Computed values

[DFT (PBEsol)] TiAsCl (P3m1), sheet, number of layers: 2 (remark: doubtful): electron affinity = 4.59 eV
[DFT (PBE)] Th2S3-type titanium(III) oxide, (100) facet, 3.9 Å thick: electron affinity = 4.04 eV
[DFT-LDA] InGa2As2Sb (P3m1), (11-20) facet, 4.3 Å thick: electron affinity = 4.00 eV
[DFT (PBE)] rhombohedral Sb (R-3m), (11-20) surface, 6.6 Å film: electron affinity = 4.40 eV
[PBE+D3(BJ)] alpha-PbO2-type germanium dioxide, (100) facet, 8.6 Å thick: electron affinity = 6.40 eV
[r2SCAN meta-GGA] WMoTe4 (Cm), sheet, number of layers: 2 (remark: doubtful): electron affinity = 3.76 eV
[r2SCAN+rVV10] H2NiO2 (P-3m1), sheet, number of layers: 2: electron affinity = 0.92 eV
[r2SCAN meta-GGA] Al2CO (P-6m2), (11-20) surface, 10.4 Å film: electron affinity = 2.65 eV
[r2SCAN+D3(BJ)] zirconium titanate (I-4m2), (100) facet, 5.8 Å thick: electron affinity = 3.86 eV
[DFT (PBEsol)] Rh2O3(II)-type indium oxide, (010) facet, 11.1 Å thick: electron affinity = 6.14 eV [measured: In2O3 (Ia-3): electron affinity 4.3 eV]
[PBEsol+U] TaVO5 (P21/m), (010) facet, 9.3 Å thick: electron affinity = 4.84 eV
[DFT (PBE)] Sn4PbS3Te2 (R3m), (11-20) facet, 4.3 Å thick: electron affinity = 3.46 eV
[r2SCAN+rVV10] cadmium iodide (R3m), sheet, number of layers: 2: electron affinity = 3.87 eV
[PBE+D3(BJ)] In3GaS4 (Cm), sheet, 1L nanosheet (remark: doubtful): electron affinity = 4.58 eV
[PBE+D3(BJ)] MgZn3O4 (R3m), (11-20) facet, 4.8 Å thick: electron affinity = 3.88 eV
[DFT (PBE)] Li3Al2GaO6 (C2/m), (010) facet, 4.3 Å thick: electron affinity = 2.94 eV
[r2SCAN meta-GGA] CuPt-ordered GaAlAs2 (R3m), (11-20) facet, 10.0 Å thick: electron affinity = 4.35 eV
[PBE+D4] Hg3O2Cl2 (P21/c), (001) facet, 12.8 Å thick (remark: doubtful: the cells may differ in a second way, such as a distortion that only some of them made, so their differences needn't come from the stated change): electron affinity = 5.90 eV
[SCAN] GST (Cm), (010) facet, 12.0 Å thick: electron affinity = 4.14 eV
[r2SCAN meta-GGA] InGaP2 (P3m1), (11-20) facet, 6.0 Å thick: electron affinity = 4.42 eV
[DFT (PBE)] strontianite (strontium carbonate), (001) facet, 12.7 Å thick (remark: doubtful): electron affinity = 0.86 eV
[PBE+D3(BJ)] 4H-tin diselenide, sheet, 1L nanosheet: electron affinity = 5.18 eV [measured: SnSe2 (P-3m1): electron affinity 5.18 eV (n-type)]
[revPBE] MgZnO2 (P3m1), (11-20) facet, 8.2 Å thick: electron affinity = 3.40 eV
[r2SCAN meta-GGA] Sn3Se2Te (P-3m1), (11-20) facet, 4.4 Å thick: electron affinity = 3.61 eV
[PBE+D3(BJ)] tin monoxide, sheet: electron affinity = 2.41 eV
[optB88-vdW] 3R-tungsten disulfide (R3m), sheet, number of layers: 2 (remark: doubtful): electron affinity = 4.11 eV
[DFT (PBEsol)] wurtzite beryllium oxide (P63mc), (10-10) facet, 18.7 Å thick: electron affinity = 1.35 eV [measured: BeO (P63mc): electron affinity 1.5 eV]
[DFT-LDA] zirconium triselenide (P21/m), sheet, 1L nanosheet: electron affinity = 4.99 eV
[r2SCAN meta-GGA] CuPt-ordered Ga2AsSb (R3m), (11-20) facet, 4.2 Å thick: electron affinity = 3.76 eV
[r2SCAN+rVV10] lead bromide (Cmce), sheet, 1L nanosheet: electron affinity = 4.07 eV
[RPBE] 4H-germanium, (0001) facet, film thickness: 6.7 Å, termination: H: electron affinity = 4.09 eV
[r2SCAN meta-GGA] zinc oxide, (10-10) facet, 8.5 Å thick: electron affinity = 4.66 eV [measured: electron affinity 4.6 eV (single crystal, (10-10) face, sputtered and annealed, extrapolated to time zero after annealing, ARUPS)]